Simulation summary

formula, symmetry, system, method, theoretical band gap [eV]
trigonal Hf2NiCu3Al2 (11-20), P3m1, thickness t = 6.2 Å, HSE, 0.0
cubic Fr2TlAlF6 (110), Fm-3m, thickness t = 6.4 Å, HSE, 6.1
InGa5Al2As8, C2, -, r2SCAN+rVV10, 1.1
tetragonal NbNiAl2 (110), P4/mmm, thickness t = 8.0 Å, HSE, 0.0
tetragonal ZrRhAu (100), I4mm, thickness t = 8.5 Å, HSE, 0.0
Cs2SnBr2Cl2I2, Fmmm, -, HSE, 2.2
tetragonal Ta2WC3, I4/mmm, -, HSE, 0.0
tetragonal TlAlPo2, I4/mcm, -, HSE, 0.7
tetragonal Cu4TiTe4, I-42m, -, HSE, 1.6
rhombohedral Be3ZnTeS3, R3m, -, GGA-PBEsol, 1.4
triclinic Cu7GaAl4, P-1, -, HSE, 0.0
monoclinic LaYLu4N6, C2, -, GGA-PBEsol, 0.0
monoclinic TiAl6 (100), C2/m, thickness t = 4.7 Å, HSE, 0.0
monoclinic NiRu2Cu2Al5, Cm, -, r²SCAN, 0.0
tetragonal BaAu2Si (110), I4_1/amd, thickness t = 9.4 Å, WC, 0.0
hexagonal La3Rh2Ga3, P-62m, -, HSEsol, 0.0